When the equilibrium [SiF₃(OH)₂]⁻(aq) + H₂O ⇌ [SiF₃(OH)₃]²⁻(aq) + H⁺(aq) is calculated with ωB97M-V/SMD//B3LYP-D4 with 12 explicit outer waters plus a DLPNO-CCSD(T) correction found without them (remark: the same calculation in ωB97M-V/SMD missed its lab check; the method's mean absolute error on like measurements is 1.9 log units), the pKa at 25 °C is 14.1.

When the formation of [Ce(SO₄)₂(OH)(H₂O)₃]⁻ from aqueous [Ce(SO₄)₂(H₂O)₅] with release of H₂O and H⁺ (ligand, in any protonation state: sulfate) is calculated with r2SCAN-D4/SMD//B3LYP-D4 with 12 explicit outer waters (remark: the same calculation in ωB97M-V/SMD missed its lab check; the method's mean absolute error on like measurements is 2.6 log units), the pKa at 25 °C is 2.7.

We ran PBE0-D3(BJ)/SMD//B3LYP-D4 with 12 explicit outer waters on [As(OH)₂(H₂O)]⁺(aq) = [As(OH)₃](aq) + H⁺(aq) (remark: the same calculation in ωB97M-V/SMD missed its lab check; the method's mean absolute error on like measurements is 2.2 log units; a structure keeps a stray imaginary mode) and found that its pKa at 25 °C is -2.8.

We ran r2SCAN-D4/SMD//B3LYP-D4 with no outer waters and a literature proton hydration energy on [Sn(C₃H₄N₂)(H₂O)₃]2+ = [Sn(C₃H₄N₂)(OH)(H₂O)₂]+ + H+ (aqueous) (ligand, in any protonation state: pyrazole) (remark: the same calculation in ωB97M-V/SMD missed its lab check; the method's mean absolute error on like measurements is 4.0 log units) and found that its pKa at 25 °C is -1.2.

When the acid ionization [TaF(OH)₄(H₂O)](aq) ⇌ H⁺(aq) + [TaF(OH)₅]⁻(aq) is calculated with ωB97M-V/C-PCM//B3LYP-D4 with no outer waters and a literature proton hydration energy (remark: the same calculation in ωB97M-V/SMD missed its lab check), the pKa at 25 °C is 2.7.

When the aqueous equilibrium [RuF3(H2O)3] ⇌ [RuF3(OH)(H2O)2]⁻ + H⁺ is calculated with ωB97M-V/SMD//B3LYP-D4 with no outer waters and a literature proton hydration energy (remark: this method missed its lab check; the method's mean absolute error on like measurements is 4.1 log units), the pKa at 25 °C is 5.1 and the standard Gibbs energy of reaction at 25 °C is 29.0 kJ/mol.

When the loss of H⁺ from [MoO₃(C₂H₄NO₂)(H₂O)]⁻ to give [MoO₃(C₂H₄NO₂)(OH)]²⁻ in aqueous solution (ligand, in any protonation state: glycinate) is calculated with PBE0-D3(BJ)/SMD//B3LYP-D4 with no outer waters and a literature proton hydration energy (remark: the same calculation in ωB97M-V/SMD missed its lab check; the method's mean absolute error on like measurements is 4.1 log units), the pKa at 25 °C is 12.5.

We ran LC-ωPBE-D3(BJ)/SMD//B3LYP-D4 with no outer waters and a literature proton hydration energy on the deprotonation of C₂H₉N₂⁺ to C₂H₈N₂ and H⁺ in aqueous solution (ligand, in any protonation state: ethylenediamine) (remark: the same calculation in ωB97M-V/SMD missed its lab check; the method's mean absolute error on like measurements is 3.8 log units) and found that its pKa at 25 °C is 11.6.

When the acid ionization [Al(C₂H₅O₇P₂)(H₂O)₄](aq) ⇌ H⁺(aq) + [Al(C₂H₅O₇P₂)(OH)(H₂O)₃]⁻(aq) (ligand, in any protonation state: 1-hydroxyethane-1,1-diphosphonate) is calculated with DLPNO-CCSD(T)/CBS//B3LYP-D4 plus ωB97M-V/SMD solvation with no outer waters and a literature proton hydration energy (remark: the same calculation in ωB97M-V/SMD missed its lab check; the method's mean absolute error on like measurements is 4.4 log units), the pKa at 25 °C is 5.0.

We ran ωB97M-V/SMD//B3LYP-D4 with 12 explicit outer waters on the aqueous-phase deprotonation [Bi(C₂H₃N₃)(H₂O)₇]³⁺ → [Bi(C₂H₃N₃)(OH)(H₂O)₆]²⁺ + H⁺ (ligand, in any protonation state: 1,2,4-triazole) (remark: this method missed its lab check; the method's mean absolute error on like measurements is 1.6 log units) and found that its pKa at 25 °C is 0.9 and its standard Gibbs energy of reaction at 25 °C is 5.1 kJ/mol.

We ran ωB97M-V/SMD//B3LYP-D4 with no outer waters and a literature proton hydration energy on the acid ionization [SbF(OH)₂(H₂O)](aq) ⇌ H⁺(aq) + [SbF(OH)₃]⁻(aq) (remark: this method missed its lab check; the method's mean absolute error on like measurements is 4.1 log units) and found that its pKa at 25 °C is 8.4 and its standard Gibbs energy of reaction at 25 °C is 48.1 kJ/mol.

When the equilibrium [TiO(OH)₃]⁻(aq) + H₂O ⇌ [TiO(OH)₄]²⁻(aq) + H⁺(aq) is calculated with LC-ωPBE-D3(BJ)/SMD//B3LYP-D4 with no outer waters and a literature proton hydration energy (remark: the same calculation in ωB97M-V/SMD missed its lab check; the method's mean absolute error on like measurements is 4.1 log units), the pKa at 25 °C is 21.7.

When [PdCl(H₂O)₃]⁺(aq) = [PdCl(OH)(H₂O)₂](aq) + H⁺(aq) is calculated with ωB97M-V/SMD//B3LYP-D4 with 12 explicit outer waters plus a DLPNO-CCSD(T) correction found without them (remark: the same calculation in ωB97M-V/SMD missed its lab check; the method's mean absolute error on like measurements is 1.9 log units), the pKa at 25 °C is 4.4.

We ran PBE0-D3(BJ)/SMD//B3LYP-D4 with no outer waters and a literature proton hydration energy on the loss of H⁺ and H₂O from [Fe(NH₃)(H₂O)₅]²⁺ to give [Fe(NH₃)(OH)(H₂O)₃]⁺ in aqueous solution (remark: the same calculation in ωB97M-V/SMD missed its lab check; the method's mean absolute error on like measurements is 4.1 log units) and found that its pKa at 25 °C is 9.3.

We ran ωB97M-V/SMD//B3LYP-D4 with 12 explicit outer waters plus a DLPNO-CCSD(T) correction found without them on the aqueous equilibrium [Ge(C2H3O2)(OH)3(H2O)] ⇌ [Ge(C2H3O2)(OH)4]⁻ + H⁺ (ligand, in any protonation state: acetate) (remark: the same calculation in ωB97M-V/SMD missed its lab check; the method's mean absolute error on like measurements is 1.9 log units) and found that its pKa at 25 °C is 3.3.

When the formation of [GeF₃(OH)₂]⁻ from aqueous [GeF₃(OH)(H₂O)₂] with release of H₂O and H⁺ is calculated with r2SCAN-D4/SMD//B3LYP-D4 with 12 explicit outer waters (remark: the same calculation in ωB97M-V/SMD missed its lab check; the method's mean absolute error on like measurements is 2.6 log units), the pKa at 25 °C is 4.3.

When the aqueous equilibrium [In(C2H8N2)(H2O)4]³⁺ ⇌ [In(C2H8N2)(OH)(H2O)3]²⁺ + H⁺ (ligand, in any protonation state: ethylenediamine) is calculated with r2SCAN-D4/SMD//B3LYP-D4 with no outer waters and a literature proton hydration energy (remark: the same calculation in ωB97M-V/SMD missed its lab check; the method's mean absolute error on like measurements is 4.0 log units), the pKa at 25 °C is 0.1.

We ran ωB97M-V/C-PCM//B3LYP-D4 with no outer waters and a literature proton hydration energy on the aqueous equilibrium H3NSO3 ⇌ H2NSO3⁻ + H⁺ (ligand, in any protonation state: sulfamate) (remark: the same calculation in ωB97M-V/SMD missed its lab check) and found that its pKa at 25 °C is -0.7.

When the loss of H⁺ from [TeO(OH)₅]⁻ to give [TeO₂(OH)₄]²⁻ in aqueous solution is calculated with DLPNO-CCSD(T)/CBS//B3LYP-D4 plus ωB97M-V/SMD solvation with no outer waters and a literature proton hydration energy (remark: the same calculation in ωB97M-V/SMD missed its lab check; the method's mean absolute error on like measurements is 4.4 log units), the pKa at 25 °C is 16.2.

We ran r2SCAN-D4/SMD//B3LYP-D4 with 12 explicit outer waters on [Pt(NH₃)(H₂O)₃]2+ = [Pt(NH₃)(OH)(H₂O)₂]+ + H+ (aqueous) (remark: the same calculation in ωB97M-V/SMD missed its lab check; the method's mean absolute error on like measurements is 2.6 log units) and found that its pKa at 25 °C is 1.0.

When [Al(H₃SiO₄)(H₂O)₅]2+ = [Al(H₃SiO₄)(OH)(H₂O)₄]+ + H+ (aqueous) (ligand, in any protonation state: silicate) is calculated with DLPNO-CCSD(T)/CBS//B3LYP-D4 plus ωB97M-V/SMD solvation with no outer waters and a literature proton hydration energy (remark: the same calculation in ωB97M-V/SMD missed its lab check; the method's mean absolute error on like measurements is 4.4 log units), the pKa at 25 °C is 1.0.

When the acid dissociation C₃H₆NO₂S⁻ ⇌ C₃H₅NO₂S²⁻ + H⁺ in aqueous solution (ligand, in any protonation state: L-cysteinate) is calculated with LC-ωPBE-D3(BJ)/SMD//B3LYP-D4 with no outer waters and a literature proton hydration energy (remark: the same calculation in ωB97M-V/SMD missed its lab check; the method's mean absolute error on like measurements is 3.8 log units), the pKa at 25 °C is 21.9.

When [Au(NH₃)(H₂O)]⁺(aq) = [Au(NH₃)(OH)](aq) + H⁺(aq) is calculated with PBE0-D3(BJ)/SMD//B3LYP-D4 with 12 explicit outer waters (remark: the same calculation in ωB97M-V/SMD missed its lab check; the method's mean absolute error on like measurements is 2.2 log units; a structure keeps a stray imaginary mode), the pKa at 25 °C is 2.6.

When the reaction [Zn(NH₃)₃(H₂O)₃]²⁺ ⇌ [Zn(NH₃)₃(OH)]⁺ + 2 H₂O + H⁺ in aqueous solution is calculated with DLPNO-CCSD(T)/CBS//B3LYP-D4 plus ωB97M-V/SMD solvation with no outer waters and a literature proton hydration energy (remark: the same calculation in ωB97M-V/SMD missed its lab check; the method's mean absolute error on like measurements is 4.4 log units), the pKa at 25 °C is 2.7.

When the loss of H⁺ from [BF(OH)₃]⁻ to give [BOF(OH)₂]²⁻ in aqueous solution is calculated with PBE0-D3(BJ)/SMD//B3LYP-D4 with no outer waters and a literature proton hydration energy (remark: the same calculation in ωB97M-V/SMD missed its lab check; the method's mean absolute error on like measurements is 4.1 log units), the pKa at 25 °C is 32.0.

We ran ωB97M-V/SMD//B3LYP-D4 with 12 explicit outer waters on [Ce(NO₃)(H₂O)₇]2+ = [Ce(NO₃)(OH)(H₂O)₆]+ + H+ (aqueous) (ligand, in any protonation state: nitrate) (remark: this method missed its lab check; the method's mean absolute error on like measurements is 1.6 log units) and found that its pKa at 25 °C is 5.1 and its standard Gibbs energy of reaction at 25 °C is 29.0 kJ/mol.

We ran DLPNO-CCSD(T)/CBS//B3LYP-D4 plus ωB97M-V/SMD solvation with no outer waters and a literature proton hydration energy on the aqueous equilibrium [TiF2(OH)2(H2O)2] ⇌ [TiF2(OH)3(H2O)]⁻ + H⁺ (remark: the same calculation in ωB97M-V/SMD missed its lab check; the method's mean absolute error on like measurements is 4.4 log units) and found that its pKa at 25 °C is 8.1.

When [AuCl₂(H₂O)₂]⁺(aq) = [AuCl₂(OH)(H₂O)](aq) + H⁺(aq) is calculated with PBE0-D3(BJ)/SMD//B3LYP-D4 with no outer waters and a literature proton hydration energy (remark: the same calculation in ωB97M-V/SMD missed its lab check; the method's mean absolute error on like measurements is 4.1 log units), the pKa at 25 °C is -6.2.

When the loss of H⁺ from [CrO₃(OH)]⁻ to give [CrO₄]²⁻ in aqueous solution is calculated with ωB97M-V/C-PCM//B3LYP-D4 with no outer waters and a literature proton hydration energy (remark: the same calculation in ωB97M-V/SMD missed its lab check), the pKa at 25 °C is 16.2.

We ran DLPNO-CCSD(T)/CBS//B3LYP-D4 plus ωB97M-V/SMD solvation with no outer waters and a literature proton hydration energy on the acid dissociation C₂H₃O₃⁻ ⇌ C₂H₂O₃²⁻ + H⁺ in aqueous solution (ligand, in any protonation state: glycolate) (remark: the same calculation in ωB97M-V/SMD missed its lab check; the method's mean absolute error on like measurements is 3.2 log units) and found that its pKa at 25 °C is 28.3.

When the aqueous equilibrium [Sn(C2H3N3)(H2O)3]²⁺ ⇌ [Sn(C2H3N3)(OH)(H2O)2]⁺ + H⁺ (ligand, in any protonation state: 1,2,4-triazole) is calculated with r2SCAN-D4/SMD//B3LYP-D4 with no outer waters and a literature proton hydration energy (remark: the same calculation in ωB97M-V/SMD missed its lab check; the method's mean absolute error on like measurements is 4.0 log units), the pKa at 25 °C is -0.3.

We ran PBE0-D3(BJ)/SMD//B3LYP-D4 with 12 explicit outer waters on [YF₂(H₂O)₆]⁺(aq) = [YF₂(OH)(H₂O)₅](aq) + H⁺(aq) (remark: the same calculation in ωB97M-V/SMD missed its lab check; the method's mean absolute error on like measurements is 2.2 log units) and found that its pKa at 25 °C is 7.7.